* (1 1 1) Ta surface (Im$\bar{3}$m), 16.3 Å thin film: PBE electron work function 3.86 eV; vs experimental value: work function 4 eV (single crystal, (111) face, linear temperature fit extrapolated to 0 K, thermionic emission)
* (0 1 0) In$_2$AlPAs$_2$ surface (Cm), 6.3 Å thin film: PBE ⟨d$_{NN}$⟩ 2.481 Å, film thickness measured between the outermost atomic centers 4.827 Å, minimum interatomic distance 2.332 Å